First-principles data

Zr₃Se₂S₄ (P1̄), under biaxial strain of +0.5% in the (001) plane | PBEsol | hole mass (harmonic mean over directions) 0.678 m_e